First-principles data

r2SCAN+D3(BJ) predicts that monoclinic Al2SeS in Cm, No. 8 has a density of 2.826 g/cm³, a mean distance to the nearest neighbour of 2.353 Å, a lattice constant a of 10.06 Å, a lattice constant b of 3.668 Å, a lattice constant c of 5.480 Å and a β of the conventional cell of 106.5 °. GGA-PBEsol gives Sc5TiZn6 in Immm a bulk modulus of 89 GPa. DD-r2SCANH predicts that monoclinic C12H9NOS2 in P2_1/c, No. 14 (at 1 GPa) has a calculated band gap of 4.3 eV. DD-r2SCANH predicts that monoclinic C38H22 in P2_1/c, No. 14 (at 0.5 GPa) has a calculated smallest direct gap of 2.409 eV.